{"compound": "cubic BN", "system": "Cl_N, with 1 × 10²⁰ cm⁻³ of charge-neutral defects", "method": "r²SCAN + T-matrix and Boltzmann transport", "remark": "this method missed its lab check", "mean phonon-defect scattering rate at 3 THz (force-constant perturbation only) [ns⁻¹]": 0.18, "mean phonon-defect scattering rate at 4 THz (force-constant perturbation only) [ns⁻¹]": 0.59, "mean phonon-defect scattering rate at 6 THz (force-constant perturbation only) [ns⁻¹]": 3.3, "mean phonon-defect scattering rate at 8 THz (force-constant perturbation only) [ns⁻¹]": 13, "mean phonon-defect scattering rate at 12 THz (force-constant perturbation only) [ns⁻¹]": 130, "mean phonon-defect scattering rate at 16 THz (force-constant perturbation only) [ns⁻¹]": 170}
{"compound": "rutile SnO2", "system": "Fe_Sn, q = -1, S = 5/2, without phonon–carrier scattering, n_def = 1×10²⁰ cm⁻³", "method": "PBEsol (partly with r²SCAN force constants) + T-matrix and Boltzmann transport", "remark": "the same calculation in r2SCAN missed its lab check on dopants that give free carriers; the defect's scattering is probably a little low; leaves out scattering by the defect's spin or reorientation", "mean phonon-defect scattering rate at 1.5 THz (force-constant perturbation only) [ns⁻¹]": 0.23, "mean phonon-defect scattering rate at 2 THz (force-constant perturbation only) [ns⁻¹]": 0.99, "mean phonon-defect scattering rate at 3 THz (force-constant perturbation only) [ns⁻¹]": 40, "mean phonon-defect scattering rate at 4 THz (force-constant perturbation only) [ns⁻¹]": 37, "mean phonon-defect scattering rate at 6 THz (force-constant perturbation only) [ns⁻¹]": 27, "mean phonon-defect scattering rate at 8 THz (force-constant perturbation only) [ns⁻¹]": 45}
{"compound": "periclase (MgO)", "system": "Pd_Mg, neutral charge state, spin moment 2 μB, defect density 1×10²⁰ cm⁻³", "method": "HSE06 (partly with r²SCAN force constants) + T-matrix and Boltzmann transport", "remark": "the same calculation in r2SCAN missed its lab check; leaves out scattering by the defect's spin or reorientation", "mean phonon-defect scattering rate at 2 THz (force-constant perturbation only) [ns⁻¹]": 0.11, "mean phonon-defect scattering rate at 3 THz (force-constant perturbation only) [ns⁻¹]": 0.53, "mean phonon-defect scattering rate at 4 THz (force-constant perturbation only) [ns⁻¹]": 1.7, "mean phonon-defect scattering rate at 6 THz (force-constant perturbation only) [ns⁻¹]": 7.7, "mean phonon-defect scattering rate at 8 THz (force-constant perturbation only) [ns⁻¹]": 26, "mean phonon-defect scattering rate at 12 THz (force-constant perturbation only) [ns⁻¹]": 100}
{"compound": "wurtzite ZnO", "space_group": "P63mc, #186", "system": "Na_i, 1×10²⁰ cm⁻³ of defects in the +1 charge state, neglecting phonon-carrier scattering", "method": "HSE06 (partly with r²SCAN force constants) + T-matrix and Boltzmann transport", "remark": "the same calculation in r2SCAN missed its lab check on dopants that give free carriers; the defect's scattering is probably a little low", "mean phonon-defect scattering rate at 1.5 THz (force-constant perturbation only) [ns⁻¹]": 1.8, "mean phonon-defect scattering rate at 2 THz (force-constant perturbation only) [ns⁻¹]": 6.7, "mean phonon-defect scattering rate at 3 THz (force-constant perturbation only) [ns⁻¹]": 59, "mean phonon-defect scattering rate at 4 THz (force-constant perturbation only) [ns⁻¹]": 80}
{"compound": "3C-SiC", "space_group": "F-43m", "system": "Ca on C's site, charge +2, Ca relaxed off the site, no free-carrier scattering, 1e20 defects/cm³", "method": "HSE06 (partly with r²SCAN force constants) + T-matrix and Boltzmann transport", "remark": "the same calculation in r2SCAN missed its lab check on dopants that give free carriers; the defect's scattering is probably a little low; from a small supercell, whose images affect the defect strongly", "mean phonon-defect scattering rate at 2 THz (force-constant perturbation only) [ns⁻¹]": 0.62, "mean phonon-defect scattering rate at 3 THz (force-constant perturbation only) [ns⁻¹]": 5.6, "mean phonon-defect scattering rate at 4 THz (force-constant perturbation only) [ns⁻¹]": 95, "mean phonon-defect scattering rate at 6 THz (force-constant perturbation only) [ns⁻¹]": 170, "mean phonon-defect scattering rate at 8 THz (force-constant perturbation only) [ns⁻¹]": 190, "mean phonon-defect scattering rate at 12 THz (force-constant perturbation only) [ns⁻¹]": 170}
{"compound": "ZB InAs", "system": "La_In, with 1 × 10²⁰ cm⁻³ of charge-neutral defects", "method": "r²SCAN + T-matrix and Boltzmann transport", "remark": "this method missed its lab check; the host's gap nearly or wholly closes in this functional", "mean phonon-defect scattering rate at 0.5 THz (force-constant perturbation only) [ns⁻¹]": 0.97, "mean phonon-defect scattering rate at 1 THz (force-constant perturbation only) [ns⁻¹]": 190, "mean phonon-defect scattering rate at 1.5 THz (force-constant perturbation only) [ns⁻¹]": 71, "mean phonon-defect scattering rate at 2 THz (force-constant perturbation only) [ns⁻¹]": 37}
{"compound": "β-Ga2O3", "space_group": "C2/m, #12", "system": "Gd_Ga, octahedral Ga site, neutral charge state, defect concentration 1 × 10²⁰ cm⁻³", "method": "PBEsol (partly with r²SCAN force constants) + T-matrix and Boltzmann transport", "remark": "the same calculation in r2SCAN missed its lab check", "mean phonon-defect scattering rate at 1.5 THz (force-constant perturbation only) [ns⁻¹]": 4.9, "mean phonon-defect scattering rate at 2 THz (force-constant perturbation only) [ns⁻¹]": 42, "mean phonon-defect scattering rate at 3 THz (force-constant perturbation only) [ns⁻¹]": 77, "mean phonon-defect scattering rate at 4 THz (force-constant perturbation only) [ns⁻¹]": 64, "mean phonon-defect scattering rate at 6 THz (force-constant perturbation only) [ns⁻¹]": 53}
{"compound": "zinc-blende InP", "space_group": "F-43m", "system": "interstitial Pt, neutral, 1e20 defects/cm³", "method": "HSE06 (partly with r²SCAN force constants) + T-matrix and Boltzmann transport", "remark": "the same calculation in r2SCAN missed its lab check; from a small supercell, whose images affect the defect strongly; rough, as an atom is too loosely held to be harmonic", "mean phonon-defect scattering rate at 0.5 THz (force-constant perturbation only) [ns⁻¹]": 0.37, "mean phonon-defect scattering rate at 1 THz (force-constant perturbation only) [ns⁻¹]": 69, "mean phonon-defect scattering rate at 1.5 THz (force-constant perturbation only) [ns⁻¹]": 96, "mean phonon-defect scattering rate at 2 THz (force-constant perturbation only) [ns⁻¹]": 75, "mean phonon-defect scattering rate at 3 THz (force-constant perturbation only) [ns⁻¹]": 62}
{"compound": "diamond (C)", "system": "Ba_C, 1×10²⁰ cm⁻³ of defects in the -2 charge state, neglecting phonon-carrier scattering", "method": "PBEsol (partly with r²SCAN force constants) + T-matrix and Boltzmann transport", "remark": "the same calculation in r2SCAN missed its lab check on dopants that give free carriers; from a small supercell, whose images affect the defect strongly", "mean phonon-defect scattering rate at 4 THz (force-constant perturbation only) [ns⁻¹]": 1.6, "mean phonon-defect scattering rate at 6 THz (force-constant perturbation only) [ns⁻¹]": 11, "mean phonon-defect scattering rate at 8 THz (force-constant perturbation only) [ns⁻¹]": 55, "mean phonon-defect scattering rate at 12 THz (force-constant perturbation only) [ns⁻¹]": 370, "mean phonon-defect scattering rate at 16 THz (force-constant perturbation only) [ns⁻¹]": 180, "mean phonon-defect scattering rate at 24 THz (force-constant perturbation only) [ns⁻¹]": 160}
{"compound": "wurtzite GaN", "space_group": "P63mc, #186", "system": "B_N, q = -1, S = 1/2, n_def = 1 × 10²⁰ cm⁻³, no scattering by free electrons or holes", "method": "r²SCAN + T-matrix and Boltzmann transport", "remark": "this method missed its lab check on dopants that give free carriers; the defect's scattering is probably a little low; leaves out scattering by the defect's spin or reorientation; the change in the bonds probably reaches beyond the atoms calculated", "mean phonon-defect scattering rate at 1 THz (force-constant perturbation only) [ns⁻¹]": 0.45, "mean phonon-defect scattering rate at 1.5 THz (force-constant perturbation only) [ns⁻¹]": 2.5, "mean phonon-defect scattering rate at 2 THz (force-constant perturbation only) [ns⁻¹]": 9.1, "mean phonon-defect scattering rate at 3 THz (force-constant perturbation only) [ns⁻¹]": 61, "mean phonon-defect scattering rate at 4 THz (force-constant perturbation only) [ns⁻¹]": 72, "mean phonon-defect scattering rate at 6 THz (force-constant perturbation only) [ns⁻¹]": 41}
{"compound": "ZnInGaO4", "space_group": "R3m, #160", "system": "B_Ga, ordered structure, neutral charge state, defect concentration 1×10²⁰ cm⁻³", "method": "PBEsol (partly with r²SCAN force constants) + T-matrix and Boltzmann transport", "remark": "the same calculation in r2SCAN missed its lab check; the real, disordered material conducts heat much less well", "mean phonon-defect scattering rate at 1 THz (force-constant perturbation only) [ns⁻¹]": 0.31, "mean phonon-defect scattering rate at 1.5 THz (force-constant perturbation only) [ns⁻¹]": 2.2}
{"compound": "ZnTe", "space_group": "F-43m, #216", "system": "As_Te, 1×10²⁰ cm⁻³ of defects in the -1 charge state, neglecting phonon-carrier scattering", "method": "PBEsol (partly with r²SCAN force constants) + T-matrix and Boltzmann transport", "remark": "the same calculation in r2SCAN missed its lab check on dopants that give free carriers; the defect's scattering is probably a little low", "mean phonon-defect scattering rate at 0.5 THz (force-constant perturbation only) [ns⁻¹]": 0.0067, "mean phonon-defect scattering rate at 1 THz (force-constant perturbation only) [ns⁻¹]": 0.40, "mean phonon-defect scattering rate at 1.5 THz (force-constant perturbation only) [ns⁻¹]": 7.8, "mean phonon-defect scattering rate at 2 THz (force-constant perturbation only) [ns⁻¹]": 5.3}
{"compound": "wurtzite InN", "space_group": "P63mc", "system": "V on In's site, charge +2, no free-carrier scattering, 1e20 defects/cm³", "method": "r²SCAN + T-matrix and Boltzmann transport", "remark": "this method missed its lab check on dopants that give free carriers; the defect's scattering is probably a little low; the change in the bonds probably reaches beyond the atoms calculated", "mean phonon-defect scattering rate at 0.5 THz (force-constant perturbation only) [ns⁻¹]": 0.0089, "mean phonon-defect scattering rate at 1 THz (force-constant perturbation only) [ns⁻¹]": 0.18, "mean phonon-defect scattering rate at 1.5 THz (force-constant perturbation only) [ns⁻¹]": 1.2, "mean phonon-defect scattering rate at 2 THz (force-constant perturbation only) [ns⁻¹]": 5.6, "mean phonon-defect scattering rate at 3 THz (force-constant perturbation only) [ns⁻¹]": 43, "mean phonon-defect scattering rate at 4 THz (force-constant perturbation only) [ns⁻¹]": 65}
{"compound": "zinc-blende AlSb", "system": "La_Al, neutral, off-site La, vacancy–interstitial-like, defect concentration 1×10²⁰ cm⁻³", "method": "r²SCAN + T-matrix and Boltzmann transport", "remark": "this method missed its lab check; rough, as an atom is too loosely held to be harmonic", "mean phonon-defect scattering rate at 0.5 THz (force-constant perturbation only) [ns⁻¹]": 0.26, "mean phonon-defect scattering rate at 1 THz (force-constant perturbation only) [ns⁻¹]": 10, "mean phonon-defect scattering rate at 1.5 THz (force-constant perturbation only) [ns⁻¹]": 140, "mean phonon-defect scattering rate at 2 THz (force-constant perturbation only) [ns⁻¹]": 87, "mean phonon-defect scattering rate at 3 THz (force-constant perturbation only) [ns⁻¹]": 71}
{"compound": "zinc-blende GaSb", "system": "O_Sb, 1E20 defects/cm3 of charge -1, O relaxes away from the ideal site, phonon scattering by carriers not included", "method": "PBEsol (partly with r²SCAN force constants) + T-matrix and Boltzmann transport", "remark": "the same calculation in r2SCAN missed its lab check on dopants that give free carriers; the defect's scattering is probably a little low; from a small supercell, whose images affect the defect strongly; the host's gap nearly or wholly closes in this functional; sensitive to a small gap between the defect's levels", "mean phonon-defect scattering rate at 0.5 THz (force-constant perturbation only) [ns⁻¹]": 0.77, "mean phonon-defect scattering rate at 1 THz (force-constant perturbation only) [ns⁻¹]": 42, "mean phonon-defect scattering rate at 1.5 THz (force-constant perturbation only) [ns⁻¹]": 80, "mean phonon-defect scattering rate at 2 THz (force-constant perturbation only) [ns⁻¹]": 110, "mean phonon-defect scattering rate at 3 THz (force-constant perturbation only) [ns⁻¹]": 110}